First-principles data

r2SCAN+rVV10 run on Cu3PSe4 (Pmn21) finished: heat of formation = -0.20 eV/atom
r2SCAN run on Mo2PrSi2C (P4/mmm) finished: density = 6.86 g/cm³, energy relative to the most stable decomposition products = -3 meV/atom, D(E_F) = 0.46 per eV per atom
r2SCAN run on scandium hafnium nitride Sc2HfN3 (P-3m1) finished: heat of formation = -2.15 eV/atom
r2SCAN run on lithium manganese titanium oxide LiMnTiO4 (P4322), (001)-oriented surface (remark: may be polar) finished: surface formation energy = 0.90 J/m^2
r2SCAN run on CdSiN2 (I-42d) finished: ε_s = 11.0
r2SCAN run on magnesium zirconium oxide Mg2ZrO4 (C2/m) finished: lattice thermal conductivity κ_a at room temperature from r2SCAN BTE calculations = 9.10 W/mK, phonon thermal conductivity along b at room temperature from r²SCAN Boltzmann transport calculations = 16.76 W/mK, lattice thermal conductivity along the c axis at room temperature (BTE, r2SCAN) = 12.66 W/mK, Λ_50 at room temperature (phonon BTE, r2SCAN) = 86.1 nm, r2SCAN-BTE orientationally averaged lattice thermal conductivity at room temperature in the isotopically pure limit = 13.38 W/mK, 4-phonon to total scattering rate ratio for heat-carrying modes (phonon BTE, r2SCAN, 300 K) = 9.8 %
Boltzmann transport with scattering in proportion to the density of states (r2SCAN's bands fitted to HSE06's, with spin-orbit coupling) run on Ga4SnSb2Te (I-42m), temperature: 900, bands: hse06 finished: Seebeck coefficient α (no doping, 900 K, 1/τ ∝ DOS) = -342 μV K⁻¹
r2SCAN+rVV10 run on magnesium mercury telluride MgHg2Te3 (Cc), (110)-oriented surface finished: surface formation energy = 0.39 J/m^2
r2SCANh run on barium titanium niobium oxide Ba8Ti3Nb4O24 (P3m1) finished: heat of formation = -3.28 eV/atom
r2SCAN's bands fitted to HSE06's (with spin-orbit coupling) run on BiSb3Se6 (P21/m) finished: band gap used in the calculation (HSE06 with spin-orbit coupling) = 0.55 eV
r2SCAN run on CdMgSi2P4 (I-4) finished: bulk modulus = 81 GPa
r2SCAN run on AlGeSe (R-3m) finished: net magnetization = 0.00 μB/atom